- tetragonal Sn3Se2Te (space group I4/mmm, No. 139), on the lattice of Pb3Se2Te: DFT-PBEsol mean nearest-neighbor separation 3.035 Å, average of the 6 shortest interatomic distances from the Sn site 3.114 Å
- Sn2Ge2Se3Te (space group Pm), +2.25% shear strain between [010] and [001]: rev-vdW-DF2 mean nearest-neighbor separation 2.686 Å, distance from tellurium to the closest atom in its first coordination shell 2.770 Å, distance from Te to its farthest first-shell neighbor 2.958 Å
- rhombohedral InAlO3 (indium aluminum oxide) (space group R32, No. 155), -2.25% biaxial strain in the (11-20) plane, other dimensions held: DFT-PBE mean nearest-neighbor separation 1.954 Å, distance from aluminum to the closest atom in its first coordination shell 1.896 Å, distance from Al to its farthest first-shell neighbor 1.976 Å
- FeMoSi2 (space group P21), +2% biaxial strain in the (001) plane, other dimensions held: DFT-PBEsol mean nearest-neighbor separation 2.351 Å, distance from molybdenum to the closest atom in its first coordination shell 2.460 Å, distance from Mo to its farthest first-shell neighbor 2.912 Å
- monoclinic SnGe2SiO8 (space group C2, No. 5), +3% biaxial strain in the (100) plane, other dimensions held: DFT-PBEsol mean nearest-neighbor separation 1.719 Å, distance from germanium to the closest atom in its first coordination shell 1.744 Å, distance from Ge to its farthest first-shell neighbor 1.758 Å
- cubic Cs2AgInCl6 (cesium silver indium chloride) (space group Fm-3m, No. 225), on the lattice of Cs2AgInBr6: DFT-PBE mean nearest-neighbor separation 2.923 Å, average of the 2 shortest interatomic distances from the Cl site 2.803 Å
- CdPbTe2 (space group P3m1), on the lattice of CdHgTe2: DFT-PBEsol mean nearest-neighbor separation 2.761 Å, average of the 4 shortest interatomic distances from the Pb site 2.960 Å
- orthorhombic Sn2SSe (space group Amm2, No. 38), -1.5% biaxial strain in the (001) plane, other dimensions held: rev-vdW-DF2 mean nearest-neighbor separation 2.680 Å, distance from selenium to the closest atom in its first coordination shell 2.748 Å, distance from Se to its farthest first-shell neighbor 2.924 Å
- orthorhombic CdBaOS (space group Cmcm, No. 63), on the lattice of BaZnOS: DFT-r2SCAN mean nearest-neighbor separation 2.379 Å, average of the 2 shortest interatomic distances from the Cd site 2.167 Å
- hexagonal RbZrBr3 (rubidium zirconium bromide) (space group P6_3/mmc, No. 194), +4.5% shear strain between [1-100] and [11-20]: DFT-PBEsol mean nearest-neighbor separation 2.917 Å, distance from bromine to the closest atom in its first coordination shell 2.754 Å, distance from Br to its farthest first-shell neighbor 2.776 Å
- In6TeS2Se3, sheet, -1.2% biaxial strain in its plane: DFT-PBE mean nearest-neighbor separation 2.636 Å, distance between the outermost atomic planes 5.692 Å, distance from sulfur to the closest atom in its first coordination shell 2.555 Å, distance from S to its farthest first-shell neighbor 2.555 Å
- cassiterite (SnO2), +2% biaxial strain in the (001) plane, other dimensions held: DFT-PBE mean nearest-neighbor separation 2.104 Å, distance from oxygen to the closest atom in its first coordination shell 2.104 Å, distance from O to its farthest first-shell neighbor 2.144 Å
- monoclinic Pt4GeSi3 (space group Pm, No. 6), on the lattice of Ni4GeSi3: DFT-PBE mean nearest-neighbor separation 2.348 Å, average of the 10 shortest interatomic distances from the Pt site 2.522 Å
- monoclinic KFeS2 (potassium iron sulfide) (space group C2, No. 5), on the lattice of KFeSe2: DFT-PBEsol mean nearest-neighbor separation 2.500 Å, average of the 2 shortest interatomic distances from the S site 2.203 Å
- Pt3ZnO6 (space group Cmmm), +1.5% uniaxial strain along [100], other dimensions held: DFT-r2SCAN mean nearest-neighbor separation 2.026 Å, distance from oxygen to the closest atom in its first coordination shell 1.979 Å, distance from O to its farthest first-shell neighbor 2.184 Å
- rhombohedral CdCl2 (cadmium chloride) (space group R-3m, No. 166), on the lattice of CdBr2: PBE+D3(BJ) mean nearest-neighbor separation 2.689 Å, average of the 3 shortest interatomic distances from the Cl site 2.689 Å